Calculated properties

* Ti₄P₃(310) in I-43d, terminated by TiP₂ over Ti₄P: DFT (r2SCAN) work function φ 4.07 eV
* scandium(III) sulfide(103) in Fddd, terminated by Sc₂S₃ over Sc₂S₃: DFT (r2SCAN) mean in-plane tensile surface stress 0.9 N/m
* Sc₃NiC₄(100) in Immm, terminated by Sc₃NiC₄ over Sc₃NiC₄: DFT (r2SCAN) surface relaxation Δz of the outer Ni atoms (relative to the slab center, outward positive) -0.17 Å, surface relaxation Δz of the outer Sc atoms (relative to the slab center, outward positive) -0.03 Å, surface relaxation Δz of the outer C atoms (relative to the slab center, outward positive) -0.20 Å
* SrGe₂O₅(100) in C2/c, terminated by O over O and SrGe₂O: DFT (r2SCAN) surface formation energy 0.46 J/m^2
* W₂SeS₃ in P-6m2: r²SCAN+rVV10 W–S nearest-neighbor distance 2.41 Å, W–Se nearest-neighbor distance 2.51 Å
* PbSnTe₂(0001) in R-3m, terminated by a half layer of Sn over Te: r²SCAN+rVV10 surface formation energy 0.42 J/m^2
* zincospiroffite (Zn₂Te₃O₈), N dopant on an O site, 8f (0.24, 0.52, 0.46), growth conditions giving the lowest defect formation energy: r²SCAN with HSE06 band edges defect formation energy at mid-gap 2.71 eV
* Ba₅V₂.₅Co₂.₅O₁₄ in C2/m, randomly substituted solid solution: r²SCAN+U enthalpy of formation -2.53 eV per atom
* cesium hexafluorobismuthate in R-3, F self-interstitial: r²SCAN with HSE06 band edges free-to-bound emission linewidth at 300 K (hole capture in charge state -1) 0.58 eV
* wurtz-stannite copper zinc silicon sulfide, P dopant on a Si site, growth conditions giving the lowest defect formation energy: r²SCAN with HSE06 band edges defect formation energy at mid-gap 1.41 eV
* FeSi₄As₄ in P1, S dopant on an As site, at (0.16, 0.02, 0.31), Wyckoff 1a: hybrid DFT (HSE06) (+1/0) defect level above the top of the valence band 1.71 eV, (+1/0) defect level below the bottom of the conduction band 0.03 eV
* HZO(101) in P-4m2, terminated by O over O and HfZr: DFT (r2SCAN) surface energy γ̄ (mean of top and bottom surfaces) 1.31 J/m^2, occupied surface-state energy relative to the VBM 0.50 eV, average of the principal surface stresses (mean of both faces, tension positive) 5.0 N/m